{"formula": "melt-quenched amorphous 67.9SiO2-21.2La2O3-10.9SrO (mol%)", "xc": "r2SCAN+rVV10", "remark": "a learned potential made the glass; this method failed its lab check; its conductivities tend to be low", "Allen–Feldman thermal conductivity κAF at T = 600 K [W/m·K]": 0.729}
{"formula": "melt-quenched amorphous Si32Ge25Se43", "xc": "r2SCAN+rVV10", "remark": "a learned potential made the glass; this method failed its lab check; its conductivities tend to be low", "Allen–Feldman thermal conductivity κAF at T = 100 K [W/m·K]": 0.177, "Allen–Feldman thermal conductivity κAF at T = 150 K [W/m·K]": 0.195, "Allen–Feldman thermal conductivity κAF at T = 200 K [W/m·K]": 0.204, "Allen–Feldman thermal conductivity κAF at T = 250 K [W/m·K]": 0.209, "Allen–Feldman thermal conductivity κAF at T = 400 K [W/m·K]": 0.215, "Allen–Feldman thermal conductivity κAF at T = 500 K [W/m·K]": 0.217}
{"formula": "melt-quenched amorphous Si20In12Te68", "xc": "r2SCAN+rVV10", "remark": "a learned potential made the glass; this method failed its lab check; its conductivities tend to be low", "Allen–Feldman thermal conductivity κAF at T = 100 K [W/m·K]": 0.107, "Allen–Feldman thermal conductivity κAF at T = 150 K [W/m·K]": 0.111, "Allen–Feldman thermal conductivity κAF at T = 200 K [W/m·K]": 0.113, "Allen–Feldman thermal conductivity κAF at T = 250 K [W/m·K]": 0.114, "Allen–Feldman thermal conductivity κAF at T = 400 K [W/m·K]": 0.115, "Allen–Feldman thermal conductivity κAF at T = 500 K [W/m·K]": 0.115}
{"formula": "melt-quenched amorphous Ge28Te45S17Se10", "xc": "r2SCAN+rVV10", "remark": "a learned potential made the glass; this method failed its lab check; its conductivities tend to be low", "Allen–Feldman thermal conductivity κAF at T = 600 K [W/m·K]": 0.129}
{"formula": "melt-quenched amorphous Si0.8La0.15Zr0.05O1.065N0.573", "xc": "r2SCAN+rVV10", "remark": "a learned potential made the glass; this method failed its lab check; its conductivities tend to be low", "Allen–Feldman thermal conductivity κAF at T = 600 K [W/m·K]": 1.03}
{"formula": "amorphous C61Si25H14 at 2.290 g/cm³", "xc": "r2SCAN+rVV10", "remark": "a learned potential made the glass; this method failed its lab check; its conductivities tend to be low", "Allen–Feldman thermal conductivity κAF at T = 600 K [W/m·K]": 1.23}
{"formula": "melt-quenched amorphous Al0.63Si0.32B0.05O0.955N0.47", "xc": "r2SCAN+rVV10", "remark": "a learned potential made the glass; this method failed its lab check; its conductivities tend to be low", "Allen–Feldman thermal conductivity κAF at T = 600 K [W/m·K]": 1.60}
{"formula": "melt-quenched amorphous 29.9La2O3-46.8HfO2-23.4SiO2 (mol%)", "xc": "r2SCAN+rVV10", "remark": "a learned potential made the glass; this method failed its lab check; its conductivities tend to be low", "Allen–Feldman thermal conductivity κAF at T = 100 K [W/m·K]": 0.378, "Allen–Feldman thermal conductivity κAF at T = 150 K [W/m·K]": 0.502, "Allen–Feldman thermal conductivity κAF at T = 200 K [W/m·K]": 0.589, "Allen–Feldman thermal conductivity κAF at T = 250 K [W/m·K]": 0.650, "Allen–Feldman thermal conductivity κAF at T = 400 K [W/m·K]": 0.743, "Allen–Feldman thermal conductivity κAF at T = 500 K [W/m·K]": 0.771}